{"compound": "barium zinc phosphide (BaZn₃P₃)", "space_group": "Pm-3n", "system": "neutral phosphorus on the zinc site, 28-atom supercell", "method": "vdW-DF", "density of states within about 0.4 eV of the Fermi level [states/eV per atom]": 0.125}
{"compound": "silver tetraiodomercurate (Ag₂HgI₄)", "space_group": "I-42m", "system": "substitutional zinc impurity at the mercury site, 1 out of 8", "method": "hybrid DFT (HSE06)", "substitution energy [eV]": -0.96}
{"compound": "KAg2", "space_group": "P63/mmc", "method": "r2SCAN+D3(BJ)-ATM", "remark": "doubtful: it includes the strain energy of another functional's geometry", "formation energy [eV/atom]": 0.02}
{"compound": "MgYAl", "space_group": "P-62m", "system": "(10-10) surface, 19.0 Å film", "method": "PET-OMAD-S (machine-learned potential)", "surface energy [J/m2]": 1.32}
{"compound": "SiBiTe₃", "space_group": "P-31m", "method": "r2SCAN+D3(BJ)", "volume [Å³/atom]": 33.7}
{"compound": "Ba-Ca-Sn compound BaCa₂Sn", "space_group": "Cmcm", "system": "(001)-oriented surface, 13.5 Å thick", "method": "hybrid DFT (HSE06)", "density of states within about 0.2 eV of the Fermi level [states/eV per atom]": 0.781}
{"compound": "Ti-Co-Cu compound Ti₂Co₂Cu", "space_group": "P4/mbm", "method": "PET-OMat-S (machine-learned potential)", "bulk modulus [GPa]": 153}
{"compound": "lithium tin arsenide (LiSnAs)", "space_group": "R-3m", "system": "(10-11)-oriented surface, 7.2 Å thick", "method": "DFT (r2SCAN)", "computed smallest direct gap [eV]": 0.631}
{"compound": "B19 TiPd", "space_group": "Pmma", "system": "substitutional zirconium impurity at the titanium site, 1 out of 16", "method": "SG4", "remark": "doubtful: it includes the strain energy of another functional's geometry", "substitution energy [eV]": -0.03}
{"compound": "V-Mn-Ru-Co compound VMnRuCo", "space_group": "F-43m", "system": "(110)-oriented surface, 8.2 Å thick", "method": "optB86b-vdW", "remark": "doubtful", "net magnetic moment [μB/atom]": 1.00}
{"compound": "Ca-Mg-Ga compound Ca₂Mg₃Ga", "space_group": "R-3m", "system": "neutral vacant magnesium site, 24-atom cell, chemical potentials of the pure elements", "method": "TM", "remark": "doubtful: it includes the strain energy of another functional's geometry", "formation energy [eV]": 1.14}
{"compound": "MgZnS2", "space_group": "P3m1", "system": "(11-20) surface, 9.7 Å film", "method": "r2SCAN+rVV10", "computed band gap [eV]": 3.41}
{"compound": "zirconium nickel silicide (ZrNiSi₂)", "space_group": "Cmcm", "system": "(001)-oriented surface, 3.8 Å thick", "method": "DFT (r2SCAN)", "surface energy [J/m2]": 1.67}
{"compound": "magnesium mercury sulfide (MgHg₃S₄)", "space_group": "P-43m", "system": "substitutional phosphorus impurity at the sulfur site, 1 out of 32", "method": "PET-OMat-S (machine-learned potential)", "substitution energy [eV]": 1.39}
{"compound": "Nb₄B₂SnAs", "space_group": "P-6m2", "method": "DFT (PBEsol)", "remark": "without LO-TO splitting", "highest zone-center phonon frequency [cm-1]": 630}
{"compound": "La-Ag-Cu-Al compound La₂Ag₃CuAl₄", "space_group": "C222", "method": "r2SCAN-L", "density of states within about 0.4 eV of the Fermi level [states/eV per atom]": 0.600}
{"compound": "yttrium platinum silicide (Y₃Pt₂Si₃)", "space_group": "Cmcm", "system": "(110)-oriented surface, 7.8 Å thick", "method": "DFT (r2SCAN)", "mean distance to the nearest neighbour [Å]": 2.579, "distance between the film's outermost nuclei [Å]": 6.824, "shortest distance between two atoms [Å]": 2.397}
{"compound": "Y-Pd-Zn compound YPd₄Zn₈", "space_group": "C2/m", "system": "neutral yttrium on the palladium site, 26-atom supercell", "method": "N12", "density of states within about 0.4 eV of the Fermi level [states/eV per atom]": 0.439}
{"compound": "V4ZnAlC2", "space_group": "P-6m2", "system": "(11-20) surface, 7.2 Å film", "method": "DFT-LDA", "remark": "doubtful: it includes the strain energy of another functional's geometry", "surface energy [J/m2]": 3.37}
{"compound": "spinel GeCu₂O₄", "space_group": "I4₁/amd", "system": "substitutional silicon impurity at the germanium site, 1 out of 4", "method": "PBEsol+DMFT", "largest lasting moment of a d shell in the paramagnet [μB]": 0.856, "largest instantaneous moment of a d shell [μB]": 0.939}
{"compound": "Sc-Ru-Pt-Sn compound ScRuPtSn", "space_group": "I-4m2", "method": "DFT (PBEsol)", "volume [Å³/atom]": 16.5}
{"compound": "SnGeSTe", "space_group": "Pm", "system": "neutral sulfur on the tellurium site, 32-atom supercell", "method": "DFT (PBEsol)", "mean outward shift of the defect site's first shell of neighbours [Å]": -0.122, "largest shift of a host atom [Å]": 0.185}
{"compound": "L12 TaCo₃", "system": "substitutional silicon impurity at the cobalt site, 1 out of 24", "method": "BEEF-vdW", "density of states within about 0.4 eV of the Fermi level [states/eV per atom]": 0.963}
{"compound": "Mn-Pt-Zn compound Mn₂Pt₅Zn", "space_group": "Pbam", "method": "hybrid DFT (HSE06)", "remark": "doubtful: it includes the strain energy of another functional's geometry", "formation energy [eV/atom]": -0.70}
{"compound": "iridium gallium germanide (IrGaGe₂)", "space_group": "Cmcm", "system": "(010)-oriented surface, 12.8 Å thick", "method": "hybrid DFT (HSE06)", "computed band gap [eV]": 0.00}
{"compound": "Ta-Nb-Al compound TaNb₂Al₉", "space_group": "C2/m", "method": "DFT (r2SCAN)", "lattice constant a [Å]": 9.365, "lattice constant b [Å]": 3.831, "lattice constant c [Å]": 11.48, "density [g/cm³]": 5.380, "mean distance to the nearest neighbour [Å]": 2.708, "β of the conventional cell [°]": 114.0}
{"compound": "MAX-phase V₂GaC", "system": "(11-20)-oriented surface, 5.8 Å thick", "method": "PET-OMat-S (machine-learned potential)", "surface energy [J/m2]": 2.60}
{"compound": "TlAsTe₂", "space_group": "R3m", "system": "neutral vacant thallium site, 28-atom cell, chemical potentials of the pure elements", "method": "PET-OMAD-S (machine-learned potential)", "formation energy [eV]": 0.50}
{"compound": "Sc-Au compound ScAu₄", "space_group": "I4/m", "system": "(001)-oriented surface, 8.1 Å thick", "method": "r2SCAN+SOC", "work function [eV]": 4.36}
{"compound": "FrKI2", "space_group": "R-3m", "system": "(10-10) surface, 12.0 Å film", "method": "HISS", "ionization energy [eV]": 5.45}
{"compound": "indium copper oxide (InCu₃O₂)", "space_group": "Cmce", "system": "(110)-oriented surface, 11.4 Å thick", "method": "GAM", "remark": "doubtful: it includes the strain energy of another functional's geometry", "surface energy [J/m2]": 0.38}
{"compound": "Ga₆Al₂PNAs₆", "space_group": "Amm2", "method": "MS2", "density of states within about 0.4 eV of the Fermi level [states/eV per atom]": 0.038}